Computed values

Within HISS, an orthorhombic V$_{4}$Ni$_{2}$P$_{3}$(010) slab (space group Amm2) (15.7 Å thick film) (remark: doubtful: it includes the strain energy of another functional's geometry) is found to have a surface energy γ of 2.12 J m-2. a rhombohedral Pt$_{7}$Ag$_{6}$(10$\bar{1}$1) slab (space group R$\bar{3}$m) (13.5 Å thick film) was studied in r²SCAN+SOC (remark: doubtful: it includes the strain energy of another functional's geometry), where its surface energy γ equals 1.41 J m-2. Within vdW-DF2, the (100) surface of Rb2NiCl5 (space group I4mm) (7.0 Å film) (remark: doubtful: it includes the strain energy of another functional's geometry) is found to have a surface energy γ of 0.21 J m-2. Within r2SCAN, a monoclinic Pd$_{2}$Au(001) slab (space group C2/c) (9.2 Å thick film) is found to have a surface energy γ of 1.24 J m-2. a hexagonal LaAg$_{3}$In$_{2}$(10$\bar{1}$0) slab (space group P6$_{3}$/mmc) (12.4 Å thick film) was studied in HSE06 (remark: doubtful: it includes the strain energy of another functional's geometry), where its surface energy γ equals 0.86 J m-2. a trigonal CsFeGaF$_{6}$(11$\bar{2}$0) slab (space group P312) (8.1 Å thick film) was studied in PBEsol, where its surface energy γ equals 0.33 J m-2. The (110) surface of Zr2Ta2Rh (space group I4/mmm) (9.4 Å film) was studied in HSE06 (remark: doubtful: it includes the strain energy of another functional's geometry), where its surface energy γ equals 2.09 J m-2. Within r²SCAN+SOC, a monoclinic LaZnAl(110) slab (space group C2/m) (15.8 Å thick film) (remark: doubtful: it includes the strain energy of another functional's geometry) is found to have a surface energy γ of 1.34 J m-2. an orthorhombic BaIrP(001) slab (space group Cmce) (15.4 Å thick film) was studied in BEEF-vdW (remark: doubtful: it includes the strain energy of another functional's geometry), where its surface energy γ equals 1.28 J m-2. The (001) surface of Ta6Cr5Mn (space group Immm) (6.5 Å film) was studied in PBEsol, where its surface energy γ equals 3.19 J m-2. Within r²SCAN+rVV10, a monoclinic V$_{2}$CuGa(010) slab (space group P2$_{1}$/m) (9.4 Å thick film) is found to have a surface energy γ of 2.38 J m-2. a monoclinic Pb$_{3}$SeTe$_{2}$(010) slab (space group C2/c) (20.2 Å thick film) was studied in HSE06 (remark: doubtful: it includes the strain energy of another functional's geometry), where its surface energy γ equals 0.31 J m-2. an orthorhombic CaPb$_{2}$Te$_{3}$(010) slab (space group Immm) (12.8 Å thick film) was studied in LDA (remark: doubtful: it includes the strain energy of another functional's geometry), where its surface energy γ equals 0.31 J m-2. a cubic mercury difluoride(110) slab (21.5 Å thick film) was studied in LDA (remark: doubtful: it includes the strain energy of another functional's geometry), where its surface energy γ equals 0.60 J m-2. Within PBEsol, the (110) surface of Sc2RhPd (space group P4/mmm) (6.8 Å film) is found to have a surface energy γ of 1.51 J m-2. Within PET-MAD-S 1.6 (machine-learned potential), the (10-10) surface of Y3RhGa3Sn2 (space group P-62m) (18.6 Å film) is found to have a surface energy γ of 1.01 J m-2. Within r²SCAN+SOC, a MoSi2-type Au$_{2}$Al(100) slab (11.7 Å thick film) is found to have a surface energy γ of 1.31 J m-2. Within PBEsol, a monoclinic Ni$_{3}$Sn$_{2}$Sb$_{2}$(010) slab (space group Cm) (8.1 Å thick film) is found to have a surface energy γ of 1.03 J m-2. a tetragonal RbClF(100) slab (space group I4/mmm) (7.9 Å thick film) was studied in r2SCAN, where its surface energy γ equals 0.36 J m-2. Within PBEsol, a tetragonal Zr$_{2}$TiAu(110) slab (space group P4/mmm) (4.4 Å thick film) is found to have a surface energy γ of 1.67 J m-2. a monoclinic Mg$_{4}$CuIn(010) slab (space group C2/c) (12.4 Å thick film) was studied in PBEsol, where its surface energy γ equals 0.65 J m-2. Cu2DySi2(100) (space group I4/mmm) (3.9 Å thick film) was studied in SevenNet-l3i5 (machine-learned potential), where its surface energy γ equals 1.54 J m-2. a trigonal Ta$_{4}$Nb$_{5}$(10$\bar{1}$0) slab (space group P$\bar{3}$m1) (12.0 Å thick film) was studied in HSE06 (remark: doubtful: it includes the strain energy of another functional's geometry), where its surface energy γ equals 2.68 J m-2. The (110) surface of BaSrAgBi (space group F-43m) (11.5 Å film) was studied in PBEsol, where its surface energy γ equals 0.51 J m-2.